With SevenNet-l3i5+D3(BJ) (machine-learned potential), we obtain for TiSn2S3Se3 [P3m1] a C44 of 10.37 GPa. With PBE+D3(BJ), we obtain for WZrTe4 [Cm] (pressure: 3 GPa) a computed E_gap of 0.00 eV.